Crystal; Symmetry; Case; Method; Polarization extinction ratio (PER) of the wire grid at 193 nm [dB]; Wire-grid polarizer transmittance at 193 nm [%]
Ba2LaNbO6; C2/m; gap: HSE06, wavelength: 193, period: 100, width: 30, height: 150; Meep, on r2SCAN with the gap of HSE06; 41.0; 27
DyMgNi4H6; F-43m; -; Meep, on r2SCAN; 23.3; 28